Calculated properties

monoclinic MoCu (P2_1/m) was studied in HSE06, where its calculated E_gap equals 0.00 eV.